Calculated properties

Compound & Symmetry & System & Method & Volume [Å³ per atom] \\
\hline
YScSi$_{2}$ & Amm2, No. 38 & - & r2SCAN meta-GGA & 20.0 \\
IrPt$_{3}$Rh$_{4}$ & R-3m, No. 166 & at p = 1.5 GPa & optB88-vdW & 14.7 \\
NaGeP & R3m, No. 160 & - & r2SCAN+rVV10 & 21.3 \\
Na$_{2}$PdO$_{2}$ & Cmc2$_{1}$, No. 36 & - & r2SCAN+D3(BJ)-ATM & 12.7 \\
Ga$_{3}$Al$_{2}$P$_{2}$Sb$_{3}$ & R3m, No. 160 & - & r2SCAN meta-GGA & 25.3 \\
Rh6CuNiAl4 & I4/mmm & - & PET-OMat-S (machine-learned potential) & 13.3 \\
RbKLi$_{2}$S$_{2}$ & P4mm, No. 99 & - & r2SCAN meta-GGA & 22.6 \\
La$_{3}$O$_{4}$Cl & P4/mmm, No. 123 & - & PET-MAD-S 1.6 (machine-learned potential) & 19.3 \\